Computed values

Within r²SCAN+U, MnVO₃ (space group Cmcm) is found to have a mean atoms-in-molecules (AIM) basin volume for Mn of 12.0 Å3, a mean atoms-in-molecules (AIM) basin volume for V of 8.1 Å3 and a mean atoms-in-molecules (AIM) basin volume for O of 16.9 Å3.
Within r²SCAN+U, Ba₂La₃Cu₂CmO₁₀ (space group Amm2) is found to have a mean atoms-in-molecules (AIM) basin volume for Ba of 23.4 Å3, a mean atoms-in-molecules (AIM) basin volume for La of 17.2 Å3, a mean atoms-in-molecules (AIM) basin volume for Cu of 11.8 Å3, a mean Bader volume per curium atom of 16.3 Å3 and a mean atoms-in-molecules (AIM) basin volume for O of 13.2 Å3.
Tb₄RhIn (space group F4̄3m) was studied in DFT (r2SCAN), where its mean atoms-in-molecules (AIM) basin volume for Tb equals 23.1 Å3, its mean atoms-in-molecules (AIM) basin volume for Rh equals 31.6 Å3 and its mean atoms-in-molecules (AIM) basin volume for In equals 34.4 Å3.
ZrNi₄Zn₈ (space group I4/mmm) was studied in DFT (r2SCAN), where its mean atoms-in-molecules (AIM) basin volume for Zr equals 15.0 Å3, its mean atoms-in-molecules (AIM) basin volume for Ni equals 12.9 Å3 and its mean atoms-in-molecules (AIM) basin volume for Zn equals 13.3 Å3.
BaSr₃Cu (space group Pm3̄m) was studied in DFT (r2SCAN), where its mean atoms-in-molecules (AIM) basin volume for Ba equals 56.6 Å3, its mean atoms-in-molecules (AIM) basin volume for Sr equals 41.1 Å3 and its mean atoms-in-molecules (AIM) basin volume for Cu equals 59.9 Å3.
Within DFT (r2SCAN), BaSO3 (space group Pm) is found to have a mean atoms-in-molecules (AIM) basin volume for Ba of 24.3 Å3, a mean atoms-in-molecules (AIM) basin volume for S of 12.0 Å3 and a mean atoms-in-molecules (AIM) basin volume for O of 15.7 Å3.
orthorhombic KSCN was studied in DFT (r2SCAN), where its mean atoms-in-molecules (AIM) basin volume for K equals 21.0 Å3, its mean atoms-in-molecules (AIM) basin volume for C equals 11.1 Å3, its mean atoms-in-molecules (AIM) basin volume for N equals 21.4 Å3 and its mean atoms-in-molecules (AIM) basin volume for S equals 30.3 Å3.
Within r²SCAN+rVV10, SnSiS₃ (space group P2₁/c) is found to have a mean atoms-in-molecules (AIM) basin volume for Sn of 25.7 Å3, a mean atoms-in-molecules (AIM) basin volume for Si of 5.8 Å3 and a mean atoms-in-molecules (AIM) basin volume for S of 29.7 Å3.
Within DFT (r2SCAN), SrInGe (space group P63/mmc) is found to have a mean atoms-in-molecules (AIM) basin volume for Sr of 20.8 Å3, a mean atoms-in-molecules (AIM) basin volume for In of 29.9 Å3 and a mean atoms-in-molecules (AIM) basin volume for Ge of 33.9 Å3.
Within r²SCAN+rVV10, CrTa₄Te₄ (space group Pbam) is found to have a mean atoms-in-molecules (AIM) basin volume for Cr of 12.8 Å3, a mean atoms-in-molecules (AIM) basin volume for Ta of 16.1 Å3 and a mean atoms-in-molecules (AIM) basin volume for Te of 39.7 Å3.
Ba₆Rh₂PdAg (space group R3) was studied in DFT (r2SCAN), where its mean atoms-in-molecules (AIM) basin volume for Ba equals 35.6 Å3, its mean atoms-in-molecules (AIM) basin volume for Rh equals 43.2 Å3, its mean atoms-in-molecules (AIM) basin volume for Pd equals 44.8 Å3 and its mean atoms-in-molecules (AIM) basin volume for Ag equals 49.7 Å3.
Ti₃Rh (space group Cmcm) was studied in DFT (r2SCAN), where its mean atoms-in-molecules (AIM) basin volume for Ti equals 12.6 Å3 and its mean atoms-in-molecules (AIM) basin volume for Rh equals 24.9 Å3.
Sc₂AlSi (space group Amm2) was studied in DFT (r2SCAN), where its mean atoms-in-molecules (AIM) basin volume for Sc equals 12.6 Å3, its mean atoms-in-molecules (AIM) basin volume for Al equals 21.9 Å3 and its mean atoms-in-molecules (AIM) basin volume for Si equals 31.2 Å3.
Y₂Ti₄Co₃N₃ (space group C2/c) was studied in DFT (r2SCAN), where its mean atoms-in-molecules (AIM) basin volume for Y equals 13.9 Å3, its mean atoms-in-molecules (AIM) basin volume for Ti equals 9.6 Å3, its mean atoms-in-molecules (AIM) basin volume for Co equals 18.7 Å3 and its mean atoms-in-molecules (AIM) basin volume for N equals 12.2 Å3.
Within DFT (r2SCAN), Na₂SbF₅ (space group P2₁2₁2₁) is found to have a mean atoms-in-molecules (AIM) basin volume for Na of 8.3 Å3, a mean atoms-in-molecules (AIM) basin volume for Sb of 21.1 Å3 and a mean atoms-in-molecules (AIM) basin volume for F of 16.5 Å3.
Within DFT (r2SCAN), SrMg₂Ag₂Sn₂ (space group R3̄m) is found to have a mean atoms-in-molecules (AIM) basin volume for Sr of 21.7 Å3, a mean atoms-in-molecules (AIM) basin volume for Mg of 7.0 Å3, a mean atoms-in-molecules (AIM) basin volume for Ag of 27.7 Å3 and a mean atoms-in-molecules (AIM) basin volume for Sn of 39.7 Å3.
Within r²SCAN+rVV10, C₁₃H₁₂N₂O₃ (space group P1̄) is found to have a mean atoms-in-molecules (AIM) basin volume for C of 9.4 Å3, a mean atoms-in-molecules (AIM) basin volume for H of 5.9 Å3, a mean atoms-in-molecules (AIM) basin volume for O of 14.6 Å3 and a mean atoms-in-molecules (AIM) basin volume for N of 14.8 Å3.
Within DFT (r2SCAN), fluorite-type CoSi2 (space group Fm-3m) is found to have a mean atoms-in-molecules (AIM) basin volume for Co of 13.3 Å3 and a mean atoms-in-molecules (AIM) basin volume for Si of 12.1 Å3.
Within r²SCAN+rVV10, KYGeCl₆ (space group P3̄1c) is found to have a mean atoms-in-molecules (AIM) basin volume for K of 21.7 Å3, a mean atoms-in-molecules (AIM) basin volume for Y of 14.0 Å3, a mean atoms-in-molecules (AIM) basin volume for Ge of 16.2 Å3 and a mean atoms-in-molecules (AIM) basin volume for Cl of 35.0 Å3.
Within r²SCAN+rVV10, Cs₃LaBr₆ (space group C2/c) is found to have a mean atoms-in-molecules (AIM) basin volume for Cs of 39.6 Å3, a mean atoms-in-molecules (AIM) basin volume for La of 21.6 Å3 and a mean atoms-in-molecules (AIM) basin volume for Br of 43.4 Å3.
LaPd₃Bi₃ (space group P6₃/m) was studied in r²SCAN+rVV10, where its mean atoms-in-molecules (AIM) basin volume for La equals 21.9 Å3, its mean atoms-in-molecules (AIM) basin volume for Pd equals 21.1 Å3 and its mean atoms-in-molecules (AIM) basin volume for Bi equals 28.4 Å3.
Within DFT (r2SCAN), Ni3Ir (space group C2/m) is found to have a mean atoms-in-molecules (AIM) basin volume for Ni of 10.3 Å3 and a mean atoms-in-molecules (AIM) basin volume for Ir of 15.6 Å3.
Rh₄PdPt₂ (space group R3̄m) was studied in DFT (r2SCAN), where its mean atoms-in-molecules (AIM) basin volume for Rh equals 13.9 Å3, its mean atoms-in-molecules (AIM) basin volume for Pd equals 14.3 Å3 and its mean atoms-in-molecules (AIM) basin volume for Pt equals 15.3 Å3.
Within DFT (r2SCAN), BaSr₂Mg₂In₂ (space group R3̄m) is found to have a mean atoms-in-molecules (AIM) basin volume for Ba of 33.9 Å3, a mean atoms-in-molecules (AIM) basin volume for Sr of 25.5 Å3, a mean atoms-in-molecules (AIM) basin volume for Mg of 17.1 Å3 and a mean atoms-in-molecules (AIM) basin volume for In of 67.1 Å3.